First-principles data

LuIrSn intermetallic (No. 189), r²SCAN geometry
functional: r2SCAN + Boltzmann transport with a constant mean free path
remark: this method missed its lab check; a component's sign depends on the scattering that is assumed; so anisotropic that a polycrystal's value can lie far from the mean
ordinary R_H (B ∥ a, B → 0, 295 K): -1.06 ×10⁻¹⁰ m³/C
ordinary Hall coefficient R_0 in the low-field limit (T = 295 K, H ∥ c, negative for electrons): 14.9 ×10⁻¹⁰ m³/C
direction-averaged ordinary low-field Hall coefficient R_H at 295 K (negative for electrons): 4.25 ×10⁻¹⁰ m³/C

CuAl intermetallic (No. 12), (110)-oriented surface, outer planes as cut: Cu/Cu/Cu/Al at depths of 0.0/0.4/0.8/1.0 Å, axes: 12.1 × 4.1 × 6.9 Å
functional: r2SCAN+rVV10//rev-vdW-DF2
remark: not checked against measurements
specific surface energy (at mid-range chemical potentials): 2.27 J/m^2

IrSi (iridium silicide) (No. 62), one C atom captured by the Ir monovacancy
functional: DFT (r2SCAN)
remark: not checked against measurements
log₁₀ c_v for 50% C trapping at 100 °C (c_v in vacancies per host atom): -7.1
log₁₀ c_v for 50% C trapping at 400 °C (c_v in vacancies per host atom): -4.0
log₁₀ c_v for 50% C trapping at 800 °C (c_v in vacancies per host atom): -2.6

non-crystalline In–Ga–Zn oxide with [In]:[Ga]:[Zn] = 2:2:1, Ga atom (bonded to 4 O at 1.82 to 1.92 Å), no defects, quench #7
functional: LAK on r2SCAN geometries
remark: such values missed their lab check; a learned potential made the glass
⁷¹Ga NMR quadrupolar coupling parameter C_Q: -25.7 MHz

gas-phase dissociative electron attachment e⁻ + PMe2(OSiMe3) → PMe(OSiMe3) + CH3⁻
functional: ωB97M-V//ωB97X-D3(BJ)
remark: not checked against measurements
E_th (thermochemical, 0 K): 3.05 eV

InGaZnO4 (amorphous), O atom (bonded to 3 In; 3.83 Å from the defect) at interstitial H (charge -1; as H on metal; nearest metals Ga at 1.8 Å, In at 2.0 Å, Zn at 2.3 Å, Ga at 2.9 Å and In at 3.2 Å)
functional: HSE06 on r2SCAN geometries
remark: such values missed their lab check; a learned potential made the glass; usually not the lowest form at this charge; includes a lasting rearrangement of the glass
electric quadrupole coupling constant C_Q of the O-17 nucleus: 4.95 MHz

the gas-phase oxidative addition Rh(C2H4)2(acac) + NH3 → RhH(C2H4)2(acac)(NH2), acac: acetylacetonate
functional: PBE0-D3(BJ)//ωB97X-D3(BJ)
remark: the same calculation in ωB97M-V missed its lab check on transition metals' reaction enthalpies
ΔH of reaction at 298 K: 115.5 kJ/mol

cubic diamond (C), substitutional Ga atom (GaC)
functional: DD-RSH-CAM
minimum Ga–C interatomic distance in charge state +1: 1.77 Å
distance of the Ga atom from the lattice site, charge +1: 0.04 Å
minimum Ga–C interatomic distance in charge state 0: 1.77 Å
distance of the Ga atom from the lattice site, charge 0: 0.03 Å
minimum Ga–C interatomic distance in charge state -1: 1.78 Å
distance of the Ga atom from the lattice site, charge -1: 0.00 Å

reaction Rh(CH2CHCH2)(CH2CCH2)* → Rh(CH2CHCH2)* + CH2CCH2* on Si-terminated MnP-type RhSi(011) (axes b < a < c)
functional: harmonic transition-state theory on r2SCAN+rVV10//rev-vdW-DF2
remark: the same calculation in rev-vdW-DF2 missed its lab check on barriers
log10 of the forward rate constant in s⁻¹ at 200 °C: 3.6
log10 of the forward rate constant in s⁻¹ at 300 °C: 5.3
log10 of the forward rate constant in s⁻¹ at 400 °C: 6.4
log₁₀(k_−1/s⁻¹), reverse step, per site with θ = 1 for each reacting adsorbate, T = 300 °C: 5.0

gas-phase dissociation GaMe(tBu)⁺ → Ga(tBu) + CH3⁺
functional: ωB97M-V//ωB97X-D3(BJ)
remark: not checked against measurements
ΔE of dissociation at 0 K: 5.46 eV

bimolecular oxidative-addition reaction between Fe(CO)4(g) and H2(g) producing FeH2(CO)4(g)
functional: transition-state theory with Eckart tunneling on ωB97M-V//ωB97X-D3(BJ)
remark: this method missed its lab check on rates; in ωB97M-V at 300 °C it's limited by collisions, so only an upper bound; needs a change of spin, so may be far slower; overstated, as the saddle lies below the reactants; may be far slower at low pressure
base-10 logarithm of the bimolecular rate constant in cm³ molecule⁻¹ s⁻¹ for the singlet path at 100 °C in the high-pressure limit: -8.8
base-10 logarithm of the bimolecular rate constant in cm³ molecule⁻¹ s⁻¹ for the singlet path at 200 °C in the high-pressure limit: -8.8
base-10 logarithm of the bimolecular rate constant in cm³ molecule⁻¹ s⁻¹ for the singlet path at 300 °C in the high-pressure limit: -8.9
base-10 logarithm of the bimolecular rate constant in cm³ molecule⁻¹ s⁻¹ for the singlet path at 400 °C in the high-pressure limit: -9.3

w-Al0.75Sc0.25N with 4.17% P on the anion sublattice, fully relaxed, single Al36Sc12P2N46 SQS
functional: r2SCAN+rVV10
piezoelectrically stiffened longitudinal sound velocity along the c axis: 9.49 km/s

beta-Si3N4, Si interstitial (Si_{i}), Q = +3, S = 1/2, point group ~Cs
functional: DD-PBE0 on HSE06 geometries
integrated spin density summed over all N sites: 0.42 electrons
integrated spin density summed over all Si sites: 0.58 electrons

hydroxylated α-Al2O3(0001) with 15.3 bridging OH/nm², reaction O-H* + ZnEt2 → O-ZnEt* + C2H6 (first ligand exchange), 1.37 nm² supercell
functional: transition-state theory on ωB97M-V//r2SCAN+rVV10
remark: r2SCAN+rVV10 missed its lab check on barriers
log10 k (s⁻¹) for barrier crossing from the adsorbed state, 100 °C: 2.8
log10 k (s⁻¹) for barrier crossing from the adsorbed state, 200 °C: 4.9
log10 k (s⁻¹) for barrier crossing from the adsorbed state, 300 °C: 6.3
log10 k (s⁻¹) for barrier crossing from the adsorbed state, 400 °C: 7.2

HfZrO4 (Pc), Sr on Hf's site, polar orthorhombic phase, Hf and Zr in alternate (001) planes, charge -2, atom: Hf with 7 O at 1.96 to 2.28 Å, 3.8 Å from the defect
functional: HSE06 ΔSCF on r2SCAN geometries
remark: such values missed their lab check, which had only other elements; the frozen core may make Hf's shifts 10 to 20% too large
binding-energy shift of the Hf 4f photoemission peak from its position in the defect-free material: -0.45 eV

non-crystalline In–Ga–Zn oxide with [In]:[Ga]:[Zn] = 1:2:1, Ga atom (bonded to 5 O at 1.84 to 2.32 Å), no defects, quench #4
functional: HSE06 on r2SCAN geometries
remark: such values missed their lab check; a learned potential made the glass
⁷¹Ga NMR quadrupolar coupling parameter C_Q: 26.7 MHz

H-transfer step from adsorbed CH3CHCHC to the Rh(111) surface, CH3CHCHC* → CH3CCHC* + H*
functional: r2SCAN+rVV10//rev-vdW-DF2
remark: the same calculation in rev-vdW-DF2 missed its lab check; the slab's lower magnetic state isn't used
barrier height from the adsorbed reactant to the transition state: 0.50 eV

amorphous indium zinc oxide with an atomic In:Zn ratio of 2:1, Zn atom (bonded to 4 O; 2.94 Å from the defect) at an O vacancy holding one H (charge -1; as H on metal; the missing O was bonded to 3 In and 1 Zn; nearest metals Zn at 1.8 Å, In at 1.8 Å, In at 2.2 Å, Zn at 2.9 Å and In at 3.2 Å)
functional: DFT (r2SCAN)
remark: not checked against measurements; a learned potential made the glass; it may ionize in a larger cell; metals trap two of the electrons, and in HSE06 such forms are almost never as stable as charge +1; without the cell's charged background, about 0.2 eV higher per unit of positive charge; with the core hole its sign may differ
initial-state contribution to the Zn 1s binding energy shift from the average over Zn atoms in the defect-free film: -0.61 eV
Zn 1s binding energy shift without final-state effects, relative to the same atom in the absence of the defect: -0.47 eV

bare W(110), reaction [C5H4N]* + Hf(MeCp)2Me(OMe) → Me* + [C5H4N]Hf(MeCp)2(OMe)* (Hf(MeCp)2Me(OMe) = methoxo(methyl)bis(methylcyclopentadienyl)hafnium) at a full inhibitor layer of pyridine (bound by pyridine → C5H4N* + ½ H2; 4.7 per nm²), less one molecule per cell,, 1.48 nm² cell, gas at 10 Pa
functional: transition-state theory on r2SCAN+rVV10
remark: not checked against measurements; from a constrained structure, not a true saddle; the product can fall back, so it assumes a further step that takes 1 s; the top may be a constrained point on the way into the layer; with estimated vibrations
log10 of the net rate per site in s⁻¹ at 150 °C, for this reaction in the absence of competing ones: -8.3
log10 of the net rate per site in s⁻¹ at 250 °C, for this reaction in the absence of competing ones: -10.1
log10 of the net rate per site in s⁻¹ at 350 °C, for this reaction in the absence of competing ones: -11.2

gas-phase DEA reaction MoO2ClI + e⁻ → MoOClI + O⁻
functional: r2SCAN-D4//ωB97X-D3(BJ)
remark: not checked against measurements
E_th (thermochemical, 0 K): 4.87 eV

α-cristobalite SiO2(101) at a single-silanol coverage of 4.9 groups/nm², etch step (*O)2SiF2 + CHF3(g) → (*O)SiF3 + *OCHF2 (CHF3 breaking the Si-O back bond; once the site has reacted with 1 HF), cell area 1.63 nm²
functional: r2SCAN+rVV10
remark: this method missed its lab check on barriers
activation energy E_a with respect to the adsorbed reactant state: 2.30 eV
TS energy relative to isolated reactants: 2.01 eV
E_a,rev: 2.10 eV
overall forward barrier (maximum energy rise between any two states in reaction order): 2.30 eV

hydroxyl-covered monoclinic HfO2(-111) with OH densities of 2.3 nm⁻² (terminal) and 2.3 nm⁻² (bridging), surface O atom (bonded to 2 Hf, and to C of the adsorbate; 0.6 Å below the adsorbate-free surface's top heavy atom) beside intact adsorbed hexafluorobutadiene, coverage 0.76 × 10¹⁴ cm⁻²
functional: PBEsol ΔSCF on r2SCAN+rVV10 geometries
remark: its lab check passed, but had no case like this; a bond of the surface opens
O 1s XPS binding energy referred to the vacuum level of the surface before adsorption and calibrated to a single measured peak: 537.00 eV
O 1s BE shift from the substrate signal: 1.65 eV

zincite (ZnO), Cu at an interstitial site (Cu_{i}), charge state +1, free-carrier scattering neglected, defect concentration 1 × 10²⁰ cm⁻³
functional: r2SCAN + T-matrix and Boltzmann transport
remark: this method missed its lab check on dopants that give free carriers; the defect's scattering is probably a little low
average rate of phonon scattering by defects at 1.5 THz: 45 ns⁻¹
average rate of phonon scattering by defects at 2 THz: 66 ns⁻¹
average rate of phonon scattering by defects at 3 THz: 70 ns⁻¹
average rate of phonon scattering by defects at 4 THz: 65 ns⁻¹

diamond cubic Si (No. 227), substitutional Mn atom (MnSi), neutral defect with 3 unpaired electrons
functional: DFT (r2SCAN)
remark: rough, as its electronic state depends on the k-points; sensitive to a small gap between the defect's levels
spring constant for stretching between manganese and the closest silicon atom: 7.7 eV/Å²
Mn–Si stretching force constant for the 2nd to 4th nearest Si atoms: 5.9 eV/Å²